DFT results

hexagonal CaHf3N4 (P63/mmc), Cd_Ca center, 1 in 6 | PET-MAD-S 1.6 (machine-learned potential) | substitutional energy: 3.18 eV
monoclinic Cu3AgAu4O8 (Pm) | DFT (LDA) | N(E) within ~0.4 eV of EF: 0.434 states/eV per atom
orthorhombic BaPbMgF6 (Cmcm) | GAM (remark: doubtful: it includes the strain energy of another functional's geometry) | ΔEf: -3.28 eV atom⁻¹
trigonal FrK2H3 (P-3m1) | PET-MAD-S 1.6 (machine-learned potential) | ΔEf: -0.20 eV atom⁻¹
tetragonal copper cobalt tin selenide (I-42m), Hg_Cu center, 1 in 8 | DFT (r2SCAN) | substitutional energy: 0.73 eV
monoclinic ordered Si0.25Ge0.75C (Cm), V_C^× center (site 4 of 4), 32-atom cell | GFN1-xTB (tight binding) | computed energy separation between the highest filled and lowest empty states: 0.110 eV
(11-20)-oriented rhombohedral CdAl4Sb4S surface (R3m), 6.5 Å film | DFT (PBEsol) | electron affinity χ: 4.79 eV
tetragonal Sc2MoGa5 (I4mm), V_Sc^× center, 32-atom cell, from the pure elements | PET-OMat-S (machine-learned potential) | formation enthalpy: 1.80 eV
orthorhombic Ag2Cu7Al3 (Imm2) | DFT (r2SCAN) | N(E) within ~0.4 eV of EF: 0.274 states/eV per atom
rhombohedral LuMoN3 (R3c) | DFT (r2SCAN) | ΔEf: -1.07 eV atom⁻¹
rhombohedral Sc6InN7 (R-3), O_i^× center, 28-atom cell, from the pure elements | SevenNet-l3i5 (machine-learned potential) | formation enthalpy: 1.33 eV
(0001)-oriented hexagonal quicksilver surface (P63/mmc), 13.3 Å film | HISS (remark: doubtful: it includes the strain energy of another functional's geometry) | γ_surf: 0.25 J m⁻²